dissociative ionization of gaseous SnH(SiH3) by electron impact to give SnH + SiH3⁺ + 2 e⁻ by ωB97M-V//ωB97X-D3(BJ) (remark: not checked against measurements) -> thermochemical threshold energy at 0 K 10.16 eV
gas-phase dissociative ionization e⁻ + GaMe(SMe) → Ga(SMe)⁺ + CH3 + 2 e⁻ by ωB97M-V//ωB97X-D3(BJ) (remark: not checked against measurements) -> thermochemical threshold energy at 0 K 9.38 eV
gas-phase ion-pair dissociation e⁻ + SbH2Cl → SbHCl⁺ + H⁻ + e⁻ by r2SCAN-D4//ωB97X-D3(BJ) (remark: not checked against measurements) -> thermochemical threshold energy at 0 K 10.51 eV
gas-phase dissociative ionization e⁻ + RhCp(PH3) → Rh(PH3)⁺ + Cp + 2 e⁻ by PBE0-D3(BJ)//ωB97X-D3(BJ) (remark: not checked against measurements; a ground state's spin is unsure) -> thermochemical threshold energy at 0 K 9.68 eV
gas-phase dissociative ionization e⁻ + Ru(cod)(CO) → Ru(CO) + cod⁺ + 2 e⁻, cod: 1,5-cyclooctadiene by r2SCAN-D4//ωB97X-D3(BJ) (remark: not checked against measurements) -> thermochemical threshold energy at 0 K 11.16 eV
gas-phase DI process e⁻ + Ir(CO)2 → 2e⁻ + Ir(CO)⁺ + CO by PBE0-D3(BJ)//ωB97X-D3(BJ) (remark: not checked against measurements) -> thermochemical threshold energy at 0 K 10.75 eV
the gas-phase dissociative electron attachment e⁻ + CF3COMe → CF3CO + CH3⁻, parent molecule: 1,1,1-trifluoroacetone by PBE0-D3(BJ)//ωB97X-D3(BJ) (remark: not checked against measurements) -> thermochemical threshold energy at 0 K 3.83 eV
electron-attachment-induced cleavage of vapor-phase CoOI into neutral CoI and the atomic oxygen anion by ωB97M-V//ωB97X-D3(BJ) (remark: not checked against measurements; unsure, as CCSD(T) disagrees) -> thermochemical threshold energy at 0 K 2.30 eV